Computed values

r2SCAN meta-GGA predicts that the (110) facet of tetragonal Mg4Sc5Ni intermetallic in P4/mmm, No. 123 (d_slab = 9.0 Å) has a specific surface energy of 1.2 J/m^2.